Computed values

Task: estimate the r2SCAN result for ordered V2In0.5Ga0.5 [C2/m].
Answer: density 7.260 g/cm³, mean nearest-neighbour distance 2.569 Å, cell parameter a 9.431 Å, lattice constant b 3.157 Å, cell parameter along the c axis 6.331 Å and cell angle beta (conventional cell) 109.5 deg

Task: estimate the PBEsol result for BaMg [Fd-3m].
Answer: DOS within ~0.2 eV of E_F 0.314 states/eV per atom

Task: estimate the PBEsol+D3 result for ordered MgTe0.75Se0.25 [P63mc] (remark: doubtful: it includes the strain energy of another functional's geometry).
Answer: ΔE_mix vs. P63mc MgTe and P63mc MgSe 6.833 meV per atom

Q: What does MACE-MPA-0 (machine-learned potential) give for HfTa2CN2 [I4mm]?
A: The volume per atom is 11.3 A^3/atom.